Computed values

| Compound | System | Functional | Remark | Atomic s spin population ρs in the PAW sphere [electrons] | p component of the local spin magnetization in the PAW sphere [electrons] | d-orbital spin population in the atom's PAW sphere [electrons] |
|---|---|---|---|---|---|---|
| amorphous-phase InGaZnO4 | In atom (neighbours O at 2.12, 2.16, 2.17, 2.25, 2.38 and 2.39 Å; nearest metal Zn at 3.20 Å; 4.92 Å from the defect) at an O vacancy (charge +1; the missing O was bonded to 1 Ga and 3 Zn; nearest metals Zn at 1.8 Å, Zn at 1.9 Å, Zn at 2.6 Å, Ga at 3.0 Å and In at 3.4 Å) | LAK on r²SCAN geometries | a learned potential made the glass; this form is never the stable one in HSE06 | 0.002 | 0.000 | 0.000 |